Calculated properties

Formula & Symmetry & System & Theory & Remark & Result \\
\hline
CrAu12In3 & P4/mmm & Ag substituting for In (site 1 of 2), 1 in 6 & DFT-PBEsol & - & DOS within ~0.4 eV of E_F 0.368 states/eV per atom; spin polarisation near the Fermi level 0.51 %; net μ_spin per cell 8.464 μB; largest single-site spin moment (m_max) 3.751 μB \\
In3GaAl2P6 & Pm & neutral phosphorus vacancy defect (site 6 of 6), 24-atom cell & HSEsol & - & calculated widest gap in the density of states around E_F 0.628 eV; calculated electronic gap between occupied and empty levels 0.000 eV \\
SrLa5Ag6 & Cmmm & - & WC & doubtful: it includes the strain energy of another functional's geometry & enthalpy of formation -0.22 eV per atom \\
CdGa4Bi4S & Cm & neutral Bi vacancy (site 3 of 4), 30-atom cell & hybrid DFT (HSE06) & - & calculated electronic gap between occupied and empty levels 0.000 eV \\
BaPdSn3 & I4mm & - & BEEF-vdW & - & calculated bandgap 0.00 eV \\
defect chalcopyrite CdAl2S4 & I-4 & neutral Cd vacancy, 35-atom cell & DFT (LDA) & - & net μ_spin per cell 2 μB; largest single-site spin moment (m_max) 0.388 μB \\
InAl3GaP3As2 & Cm & - & hybrid DFT (HSE06) & - & ΔH_mix relative to InAl4P3As2 (Imm2) and InGa4P3As2 (Imm2) 4.301 meV/atom \\
Na3NbSe4 & I-43m & neutral niobium on the sodium site, 32-atom cell & DFT-PBEsol & - & net μ_spin per cell 2 μB; largest single-site spin moment (m_max) 0.874 μB \\
GeO2 (germanium dioxide) & - & (001)-cut slab, about 10 Å thick, with S for the outermost O & hybrid DFT (HSE06) & - & conduction band minimum below the vacuum level 4.49 eV \\
La9In3C2 & P-3m1 & - & DFT (r2SCAN) & - & lattice parameter a 7.326 Å; cell length c 9.033 Å \\
Rh2Ni2AsP & P4mm & iridium at the rhodium position (next to 1 P), 1 in 8 & DFT-PBEsol & - & DOS within ~0.4 eV of E_F 0.237 states/eV per atom \\
WMnFeAl & F-43m & - & PBEsol+SOC & - & calculated bandgap 0.00 eV \\